Computed values

alpha-quartz SiO2 in P3221, interstitial F next to interstitial H, net spin 1 μB at charge +1 and 0 μB at charge 0, in a metastable form at charge 0 by r2SCAN (remark: one charge would lose its carrier to a band; from an extrapolated curve; such barriers missed their lab check, and real ones can be far lower) -> classical activation energy for hole capture at charge 0, from the CC diagram 0.42 eV, Marcus-theory energy barrier to hole capture, initial charge 0 0.47 eV
hcp-Ru asymmetric 22° (10 -9 -1 7)/(5 -11 6 7) grain boundary with O impurities, lowest arrangement found, 3.37 solute atoms per nm² by RPBE (remark: not checked against measurements; a lower structure may exist) -> mean E_seg per solute from the lowest-energy site in bulk Ru, negative if bound -2.36 eV
reaction of adsorbed MoH with adsorbed H to give adsorbed Mo and adsorbed H2 on the Si-terminated (110) surface of Mo5Si3 by optB88-vdW//rev-vdW-DF2 (remark: this method puts whole depositions too far uphill) -> reaction energy relative to isolated adsorbed species, without coadsorbate interactions 1.02 eV
zirconium dioxide in P42/nmc, tetragonal, interstitial tungsten (W_i) by G0W0 from r2SCAN + r2SCAN relaxation energies (remark: a lower state may be missing; spin-orbit coupling matters here, and is left out; less sure for a partly filled d or f shell; an unsure finite-size correction; the host's gap may be too narrow; not converged with the cell's size; not checked against measurements) -> ε(2+/4+) − E_v 2.91 eV